Calculated properties

RPBE//r2SCAN+rVV10 predicts that the reaction Ru(dmbd)(CO)3 → Ru(CO)3* + dmbd* (Ru(dmbd)(CO)3 = tricarbonyl(2,3-dimethylbutadiene)ruthenium) on TiN (100), bare (surface cell area 1.16 nm²) (remark: not checked against measurements) has a reaction energy (from the separated reactants to the adsorbed products) of 0.15 eV.